Computed values

Calculations on neutral Biᵢ in Au₃InSnBi in R3 (24-atom cell, from the pure elements) with MS0 (remark: doubtful: it includes the strain energy of another functional's geometry) yield a formation enthalpy of 0.18 eV.

With r²SCAN+D3(BJ), we obtain for neutral V_Te in TeOSe in P2₁/m (24-atom cell, from the pure elements) (remark: doubtful: the cell's symmetry or starting geometry may have kept it from a lower structure) a formation enthalpy of 2.71 eV.

With HSE06, we obtain for a neutral Zn vacancy in Mg3Zn2Sn in P4/mmm (54-atom cell, from the pure elements) (remark: doubtful: it includes the strain energy of another functional's geometry) a formation enthalpy of 0.22 eV.

With r2SCAN, we obtain for a neutral Ti vacancy (15-fold site) in Ti7Nb3Ga3Sb3 in P-62m (32-atom cell, from the pure elements) a formation enthalpy of 1.63 eV.